DFT results

Task: estimate the MACE-MPA-0 (machine-learned potential) result for InAlGa2P4 (space group No. 8).
Answer: cell volume per atom 22.3 Å³ per atom

Q: What does DFT (PBEsol) give for SnSb2O6 (space group R3) (R3 order with 50% unlike pairs)?
A: The a-axis length is 5.641 Å, the c is 14.73 Å, the calculated density is 5.625 g/cm³ and the mean nearest-neighbor separation is 2.039 Å.

Task: estimate the DFT (PBE) result for Nb2AsP (space group Imm2) (-1% biaxial strain in the (001) plane).
Answer: a-axis length 3.352 Å, lattice parameter b 3.399 Å, c 11.72 Å, calculated density 7.259 g/cm³, mean nearest-neighbor separation 2.557 Å and minimum first-shell distance around Nb 2.534 Å

Q: What does DFT (PBEsol) give for Hf3ZrMo8 (space group No. 160) ((0001) in-plane biaxial strain of -1.6%)?
A: The ε⊥ (normal to the (0001) plane) is 1.693 %.

Task: estimate the r²SCAN+rVV10 result for PbLaAlO4 (space group No. 107).
Answer: cell volume per atom 12.7 Å³ per atom

Q: What does DFT-LDA give for ZrTaNb2N4 (space group No. 156) ((0001) in-plane biaxial strain of -1.2%)?
A: The cell volume per atom is 10.4 Å³ per atom.

Q: What does DFT (r2SCAN) give for Li5F3Cl2 (space group No. 166) (at a pressure of 1.5 GPa)?
A: The a-axis length is 3.169 Å, the c is 37.84 Å, the calculated density is 2.461 g/cm³, the mean nearest-neighbor separation is 2.177 Å, the minimum first-shell distance around Cl is 2.387 Å and the maximum distance from Cl to its first-shell neighbors is 2.388 Å.

Q: What does DFT (PBE) give for AuHgPbP2 (space group Cm) (remark: doubtful: it includes the strain energy of another functional's geometry)?
A: The formation energy per atom is 0.01 eV/atom.